[DFT-r2SCAN] Au9HgSn2 (C2, No. 5), (100) slab, 8.8 Å slab: work function = 4.6 eV